We ran G0W0@ωB97X-D3(BJ)//ωB97X-D3(BJ) on gaseous GaHMeCl (name: chlorohydrido(methyl)gallium) (remark: not checked against measurements) and found that its vertical ionization energy from occupied level 2 (counted from the HOMO, degenerate levels as one) is 11.6 eV, its vertical ionization energy from occupied level 3 (counted from the HOMO, degenerate levels as one) is 11.9 eV, its vertical ionization energy from occupied level 4 (counted from the HOMO, degenerate levels as one) is 12.2 eV, its vertical ionization energy from occupied level 5 (counted from the HOMO, degenerate levels as one) is 14.6 eV, its vertical ionization energy from occupied level 6 (counted from the HOMO, degenerate levels as one) is 15.4 eV and its vertical ionization energy from occupied level 7 (counted from the HOMO, degenerate levels as one) is 22.6 eV.
We ran G0W0@ωB97X-D3(BJ)//ωB97X-D3(BJ) on gaseous ZnEt(NH2) (name: amido(ethyl)zinc) (remark: not checked against measurements) and found that its vertical ionization energy from occupied level 2 (counted from the HOMO, degenerate levels as one) is 9.9 eV, its vertical ionization energy from occupied level 3 (counted from the HOMO, degenerate levels as one) is 12.4 eV, its vertical ionization energy from occupied level 4 (counted from the HOMO, degenerate levels as one) is 12.6 eV, its vertical ionization energy from occupied level 5 (counted from the HOMO, degenerate levels as one) is 12.7 eV, its vertical ionization energy from occupied level 6 (counted from the HOMO, degenerate levels as one) is 14.4 eV and its vertical ionization energy from occupied level 7 (counted from the HOMO, degenerate levels as one) is 14.9 eV.
We ran G0W0@ωB97X-D3(BJ)//ωB97X-D3(BJ) on gaseous Ga(GeH3)Cl2 (name: dichloro(germyl)gallium) (remark: not checked against measurements) and found that its vertical ionization energy from occupied level 2 (counted from the HOMO, degenerate levels as one) is 11.6 eV, its vertical ionization energy from occupied level 3 (counted from the HOMO, degenerate levels as one) is 12.2 eV, its vertical ionization energy from occupied level 4 (counted from the HOMO, degenerate levels as one) is 12.5 eV, its vertical ionization energy from occupied level 5 (counted from the HOMO, degenerate levels as one) is 12.7 eV, its vertical ionization energy from occupied level 6 (counted from the HOMO, degenerate levels as one) is 13.0 eV and its vertical ionization energy from occupied level 7 (counted from the HOMO, degenerate levels as one) is 13.2 eV.
We ran G0W0@ωB97X-D3(BJ)//ωB97X-D3(BJ) on gaseous SbCl2(NHtBu) (name: (tert-butylamido)dichloroantimony) (remark: not checked against measurements) and found that its vertical ionization energy from occupied level 2 (counted from the HOMO, degenerate levels as one) is 10.1 eV, its vertical ionization energy from occupied level 3 (counted from the HOMO, degenerate levels as one) is 11.2 eV, its vertical ionization energy from occupied level 4 (counted from the HOMO, degenerate levels as one) is 11.5 eV, its vertical ionization energy from occupied level 5 (counted from the HOMO, degenerate levels as one) is 11.6 eV, its vertical ionization energy from occupied level 6 (counted from the HOMO, degenerate levels as one) is 12.1 eV and its vertical ionization energy from occupied level 7 (counted from the HOMO, degenerate levels as one) is 12.4 eV.
We ran G0W0@ωB97X-D3(BJ)//ωB97X-D3(BJ) on gaseous [GaF3]2 (name: gallium trifluoride dimer) (remark: not checked against measurements) and found that its vertical ionization energy from occupied level 2 (counted from the HOMO, degenerate levels as one) is 15.8 eV, its vertical ionization energy from occupied level 3 (counted from the HOMO, degenerate levels as one) is 16.0 eV, its vertical ionization energy from occupied level 4 (counted from the HOMO, degenerate levels as one) is 16.4 eV, its vertical ionization energy from occupied level 5 (counted from the HOMO, degenerate levels as one) is 16.8 eV, its vertical ionization energy from occupied level 6 (counted from the HOMO, degenerate levels as one) is 17.2 eV and its vertical ionization energy from occupied level 7 (counted from the HOMO, degenerate levels as one) is 18.0 eV.
When gaseous ZnEt2(NCMe) (name: (acetonitrile)diethylzinc) is calculated with G0W0@ωB97X-D3(BJ)//ωB97X-D3(BJ) (remark: not checked against measurements), the vertical ionization energy from occupied level 2 (counted from the HOMO, degenerate levels as one) is 9.5 eV, the vertical ionization energy from occupied level 3 (counted from the HOMO, degenerate levels as one) is 11.5 eV, the vertical ionization energy from occupied level 4 (counted from the HOMO, degenerate levels as one) is 11.6 eV, the vertical ionization energy from occupied level 5 (counted from the HOMO, degenerate levels as one) is 11.8 eV, the vertical ionization energy from occupied level 6 (counted from the HOMO, degenerate levels as one) is 12.0 eV and the vertical ionization energy from occupied level 7 (counted from the HOMO, degenerate levels as one) is 13.1 eV.
When gaseous In(OiPr) (name: isopropoxoindium) is calculated with G0W0@ωB97X-D3(BJ)//ωB97X-D3(BJ) (remark: not checked against measurements), the vertical ionization energy from occupied level 2 (counted from the HOMO, degenerate levels as one) is 9.2 eV, the vertical ionization energy from occupied level 3 (counted from the HOMO, degenerate levels as one) is 10.4 eV, the vertical ionization energy from occupied level 4 (counted from the HOMO, degenerate levels as one) is 12.5 eV, the vertical ionization energy from occupied level 5 (counted from the HOMO, degenerate levels as one) is 13.4 eV, the vertical ionization energy from occupied level 6 (counted from the HOMO, degenerate levels as one) is 13.7 eV and the vertical ionization energy from occupied level 7 (counted from the HOMO, degenerate levels as one) is 14.6 eV.
We ran G0W0@ωB97X-D3(BJ)//ωB97X-D3(BJ) on gaseous SbBr3 (name: antimony tribromide) (remark: not checked against measurements) and found that its vertical ionization energy from occupied level 2 (counted from the HOMO, degenerate levels as one) is 10.7 eV, its vertical ionization energy from occupied level 3 (counted from the HOMO, degenerate levels as one) is 11.4 eV, its vertical ionization energy from occupied level 4 (counted from the HOMO, degenerate levels as one) is 12.4 eV, its vertical ionization energy from occupied level 5 (counted from the HOMO, degenerate levels as one) is 13.2 eV, its vertical ionization energy from occupied level 6 (counted from the HOMO, degenerate levels as one) is 18.1 eV and its vertical ionization energy from occupied level 7 (counted from the HOMO, degenerate levels as one) is 24.1 eV.
When gaseous InMe2(SiH3) (name: dimethyl(silyl)indium) is calculated with G0W0@ωB97X-D3(BJ)//ωB97X-D3(BJ) (remark: not checked against measurements), the vertical ionization energy from occupied level 2 (counted from the HOMO, degenerate levels as one) is 9.4 eV, the vertical ionization energy from occupied level 3 (counted from the HOMO, degenerate levels as one) is 12.3 eV, the vertical ionization energy from occupied level 4 (counted from the HOMO, degenerate levels as one) is 13.0 eV, the vertical ionization energy from occupied level 5 (counted from the HOMO, degenerate levels as one) is 13.7 eV, the vertical ionization energy from occupied level 6 (counted from the HOMO, degenerate levels as one) is 17.5 eV and the vertical ionization energy from occupied level 7 (counted from the HOMO, degenerate levels as one) is 21.5 eV.
When gaseous SnH2(CO) (name: carbonyldihydridotin) is calculated with G0W0@ωB97X-D3(BJ)//ωB97X-D3(BJ) (remark: not checked against measurements), the vertical ionization energy from occupied level 2 (counted from the HOMO, degenerate levels as one) is 10.7 eV, the vertical ionization energy from occupied level 3 (counted from the HOMO, degenerate levels as one) is 13.6 eV, the vertical ionization energy from occupied level 4 (counted from the HOMO, degenerate levels as one) is 17.2 eV, the vertical ionization energy from occupied level 5 (counted from the HOMO, degenerate levels as one) is 17.6 eV, the vertical ionization energy from occupied level 6 (counted from the HOMO, degenerate levels as one) is 20.4 eV and the vertical ionization energy from occupied level 7 (counted from the HOMO, degenerate levels as one) is 36.6 eV.
We ran G0W0@ωB97X-D3(BJ)//ωB97X-D3(BJ) on gaseous SnHI3 (name: hydridotriiodotin) (remark: not checked against measurements) and found that its vertical ionization energy from occupied level 2 (counted from the HOMO, degenerate levels as one) is 10.3 eV, its vertical ionization energy from occupied level 3 (counted from the HOMO, degenerate levels as one) is 11.9 eV, its vertical ionization energy from occupied level 4 (counted from the HOMO, degenerate levels as one) is 12.7 eV, its vertical ionization energy from occupied level 5 (counted from the HOMO, degenerate levels as one) is 16.5 eV, its vertical ionization energy from occupied level 6 (counted from the HOMO, degenerate levels as one) is 21.3 eV and its vertical ionization energy from occupied level 7 (counted from the HOMO, degenerate levels as one) is 22.1 eV.
We ran G0W0@ωB97X-D3(BJ)//ωB97X-D3(BJ) on gaseous Ga(NH2)3 (name: triamidogallium) (remark: not checked against measurements) and found that its vertical ionization energy from occupied level 2 (counted from the HOMO, degenerate levels as one) is 10.4 eV, its vertical ionization energy from occupied level 3 (counted from the HOMO, degenerate levels as one) is 12.8 eV, its vertical ionization energy from occupied level 4 (counted from the HOMO, degenerate levels as one) is 15.9 eV, its vertical ionization energy from occupied level 5 (counted from the HOMO, degenerate levels as one) is 16.3 eV, its vertical ionization energy from occupied level 6 (counted from the HOMO, degenerate levels as one) is 25.0 eV and its vertical ionization energy from occupied level 7 (counted from the HOMO, degenerate levels as one) is 25.4 eV.
When gaseous SnF2(NH2)2 (name: diamidodifluorotin) is calculated with G0W0@ωB97X-D3(BJ)//ωB97X-D3(BJ) (remark: not checked against measurements), the vertical ionization energy from occupied level 2 (counted from the HOMO, degenerate levels as one) is 13.6 eV, the vertical ionization energy from occupied level 3 (counted from the HOMO, degenerate levels as one) is 14.3 eV, the vertical ionization energy from occupied level 4 (counted from the HOMO, degenerate levels as one) is 15.2 eV, the vertical ionization energy from occupied level 5 (counted from the HOMO, degenerate levels as one) is 15.3 eV, the vertical ionization energy from occupied level 6 (counted from the HOMO, degenerate levels as one) is 17.4 eV and the vertical ionization energy from occupied level 7 (counted from the HOMO, degenerate levels as one) is 18.1 eV.
When gaseous ZnEt2(AsH3) (name: (arsine)diethylzinc) is calculated with G0W0@ωB97X-D3(BJ)//ωB97X-D3(BJ) (remark: not checked against measurements), the vertical ionization energy from occupied level 2 (counted from the HOMO, degenerate levels as one) is 9.5 eV, the vertical ionization energy from occupied level 3 (counted from the HOMO, degenerate levels as one) is 11.3 eV, the vertical ionization energy from occupied level 4 (counted from the HOMO, degenerate levels as one) is 11.9 eV, the vertical ionization energy from occupied level 5 (counted from the HOMO, degenerate levels as one) is 12.4 eV, the vertical ionization energy from occupied level 6 (counted from the HOMO, degenerate levels as one) is 13.3 eV and the vertical ionization energy from occupied level 7 (counted from the HOMO, degenerate levels as one) is 13.5 eV.
We ran G0W0@ωB97X-D3(BJ)//ωB97X-D3(BJ) on gaseous AlOBr (name: bromooxoaluminium) (remark: not checked against measurements) and found that its vertical ionization energy from occupied level 2 (counted from the HOMO, degenerate levels as one) is 11.3 eV, its vertical ionization energy from occupied level 3 (counted from the HOMO, degenerate levels as one) is 12.7 eV, its vertical ionization energy from occupied level 4 (counted from the HOMO, degenerate levels as one) is 15.0 eV, its vertical ionization energy from occupied level 5 (counted from the HOMO, degenerate levels as one) is 25.6 eV and its vertical ionization energy from occupied level 6 (counted from the HOMO, degenerate levels as one) is 26.6 eV.
When gaseous ZnEt(NMe2) (name: (dimethylamido)(ethyl)zinc) is calculated with G0W0@ωB97X-D3(BJ)//ωB97X-D3(BJ) (remark: not checked against measurements), the vertical ionization energy from occupied level 2 (counted from the HOMO, degenerate levels as one) is 9.7 eV, the vertical ionization energy from occupied level 3 (counted from the HOMO, degenerate levels as one) is 11.4 eV, the vertical ionization energy from occupied level 4 (counted from the HOMO, degenerate levels as one) is 12.3 eV, the vertical ionization energy from occupied level 5 (counted from the HOMO, degenerate levels as one) is 12.8 eV, the vertical ionization energy from occupied level 6 (counted from the HOMO, degenerate levels as one) is 13.4 eV and the vertical ionization energy from occupied level 7 (counted from the HOMO, degenerate levels as one) is 14.4 eV.
When gaseous In(MeCp) (name: (methylcyclopentadienyl)indium) is calculated with G0W0@ωB97X-D3(BJ)//ωB97X-D3(BJ) (remark: not checked against measurements), the vertical ionization energy from occupied level 2 (counted from the HOMO, degenerate levels as one) is 8.4 eV, the vertical ionization energy from occupied level 3 (counted from the HOMO, degenerate levels as one) is 8.9 eV, the vertical ionization energy from occupied level 4 (counted from the HOMO, degenerate levels as one) is 12.3 eV, the vertical ionization energy from occupied level 5 (counted from the HOMO, degenerate levels as one) is 12.6 eV, the vertical ionization energy from occupied level 6 (counted from the HOMO, degenerate levels as one) is 13.2 eV and the vertical ionization energy from occupied level 7 (counted from the HOMO, degenerate levels as one) is 13.5 eV.
We ran G0W0@ωB97X-D3(BJ)//ωB97X-D3(BJ) on gaseous GaMe3(C2H4) (name: (ethylene)trimethylgallium) (remark: not checked against measurements) and found that its vertical ionization energy from occupied level 2 (counted from the HOMO, degenerate levels as one) is 10.8 eV, its vertical ionization energy from occupied level 3 (counted from the HOMO, degenerate levels as one) is 13.3 eV, its vertical ionization energy from occupied level 4 (counted from the HOMO, degenerate levels as one) is 13.7 eV, its vertical ionization energy from occupied level 5 (counted from the HOMO, degenerate levels as one) is 15.5 eV, its vertical ionization energy from occupied level 6 (counted from the HOMO, degenerate levels as one) is 16.9 eV and its vertical ionization energy from occupied level 7 (counted from the HOMO, degenerate levels as one) is 20.1 eV.
We ran G0W0@ωB97X-D3(BJ)//ωB97X-D3(BJ) on gaseous AlBr3(PMe3) (name: tribromo(trimethylphosphine)aluminium) (remark: not checked against measurements) and found that its vertical ionization energy from occupied level 2 (counted from the HOMO, degenerate levels as one) is 10.3 eV, its vertical ionization energy from occupied level 3 (counted from the HOMO, degenerate levels as one) is 10.6 eV, its vertical ionization energy from occupied level 4 (counted from the HOMO, degenerate levels as one) is 11.8 eV, its vertical ionization energy from occupied level 5 (counted from the HOMO, degenerate levels as one) is 13.3 eV, its vertical ionization energy from occupied level 6 (counted from the HOMO, degenerate levels as one) is 14.2 eV and its vertical ionization energy from occupied level 7 (counted from the HOMO, degenerate levels as one) is 14.8 eV.
We ran G0W0@ωB97X-D3(BJ)//ωB97X-D3(BJ) on gaseous Mg(EtCp)F (name: (ethylcyclopentadienyl)fluoromagnesium) (remark: not checked against measurements) and found that its vertical ionization energy from occupied level 2 (counted from the HOMO, degenerate levels as one) is 9.1 eV, its vertical ionization energy from occupied level 3 (counted from the HOMO, degenerate levels as one) is 12.6 eV, its vertical ionization energy from occupied level 4 (counted from the HOMO, degenerate levels as one) is 12.8 eV, its vertical ionization energy from occupied level 5 (counted from the HOMO, degenerate levels as one) is 13.3 eV, its vertical ionization energy from occupied level 6 (counted from the HOMO, degenerate levels as one) is 13.4 eV and its vertical ionization energy from occupied level 7 (counted from the HOMO, degenerate levels as one) is 13.8 eV.
We ran G0W0@ωB97X-D3(BJ)//ωB97X-D3(BJ) on gaseous Sb(SMe)3 (name: tris(methanethiolato)antimony) (remark: not checked against measurements) and found that its vertical ionization energy from occupied level 2 (counted from the HOMO, degenerate levels as one) is 9.0 eV, its vertical ionization energy from occupied level 3 (counted from the HOMO, degenerate levels as one) is 9.8 eV, its vertical ionization energy from occupied level 4 (counted from the HOMO, degenerate levels as one) is 10.8 eV, its vertical ionization energy from occupied level 5 (counted from the HOMO, degenerate levels as one) is 12.3 eV, its vertical ionization energy from occupied level 6 (counted from the HOMO, degenerate levels as one) is 12.3 eV and its vertical ionization energy from occupied level 7 (counted from the HOMO, degenerate levels as one) is 13.3 eV.
When gaseous Ga(O)Me (name: methyloxogallium) is calculated with G0W0@ωB97X-D3(BJ)//ωB97X-D3(BJ) (remark: not checked against measurements), the vertical ionization energy from occupied level 2 (counted from the HOMO, degenerate levels as one) is 11.0 eV, the vertical ionization energy from occupied level 3 (counted from the HOMO, degenerate levels as one) is 14.1 eV, the vertical ionization energy from occupied level 4 (counted from the HOMO, degenerate levels as one) is 15.6 eV, the vertical ionization energy from occupied level 5 (counted from the HOMO, degenerate levels as one) is 23.6 eV, the vertical ionization energy from occupied level 6 (counted from the HOMO, degenerate levels as one) is 25.0 eV and the vertical ionization energy from occupied level 7 (counted from the HOMO, degenerate levels as one) is 27.0 eV.